Calculated properties

Compound; Symmetry; Case; Functional; Remark; Highest phonon wavenumber at q = 0 (without LO–TO splitting) [cm-1]
Ag2GaInTe4; I-42m, No. 121; -; PET-OMAD-S (machine-learned potential); without LO-TO splitting; 204
In3S4; C2/m, No. 12; -; DFT-HSE06; without LO-TO splitting; 293
Mg2Rh2Sn; P-3m1, No. 164; -; DFT-PBEsol; without LO-TO splitting; 306
Pd6SbY; P4/mmm, No. 123; -; PET-MAD-S 1.6 (machine-learned potential); without LO-TO splitting; 186
PdCu4Ga; F-43m; -; MACE-MPA-0 (machine-learned potential); without LO-TO splitting; 344
BC3Ir2; Fmm2, No. 42; -; DFT-PBEsol; without LO-TO splitting; 1293
C12H11Cl3CoN6; P-1; at 0.5 GPa; r²SCAN+D3(BJ); without LO-TO splitting; 3422
Au3BiTe4; I4/mmm, No. 139; -; PET-MAD-S 1.6 (machine-learned potential); without LO-TO splitting; 136
MgLu2S3; P-3m1; -; PET-OMat-S (machine-learned potential); without LO-TO splitting; 339
Cs3NaO8; C2/m, No. 12; -; DFT-r2SCAN; without LO-TO splitting; 1222
FeNi2; P-3m1, No. 164; -; DFT-PBEsol; without LO-TO splitting; 298
BrCsF2; R-3m, No. 166; -; SOGGA; without LO-TO splitting; 457
KCu2PSe4; I222; -; DFT-PBEsol; without LO-TO splitting; 407
Ca2LaNbO6; C2/m; -; MACE-MPA-0 (machine-learned potential); without LO-TO splitting; 710
AlNSe2Zn2; Cmc21, No. 36; -; SevenNet-0+D3(BJ) (machine-learned potential); without LO-TO splitting; 669
AsPSb2Ta4; P-3m1, No. 164; -; SevenNet-0 (machine-learned potential); without LO-TO splitting; 385
Ge2Ru; P4/mmm, No. 123; -; MACE-MPA-0 (machine-learned potential); without LO-TO splitting; 277
In2NiPd9; P4/mmm, No. 123; -; PET-OMat-S (machine-learned potential); without LO-TO splitting; 203
Ni5Sn; P-62m, No. 189; -; DFT-r2SCAN; "doubtful; without LO-TO splitting"; 272
C20H10N2; P-1, No. 2; at 6 GPa; PET-OMat-S+D3(BJ) (machine-learned potential); without LO-TO splitting; 3226
Fe3Mo; Pmmn, No. 59; -; SevenNet-0 (machine-learned potential); without LO-TO splitting; 268
As4Ga5InP2; P3m1, No. 156; -; MACE-MPA-0 (machine-learned potential); without LO-TO splitting; 348
Be3MgSeTe3; R3m, No. 160; -; PET-MAD-S 1.6+D3(BJ) (machine-learned potential); without LO-TO splitting; 526
Ba4O10Zr3; I4/mmm, No. 139; -; rigid-ion Morse (force field); without LO-TO splitting; 827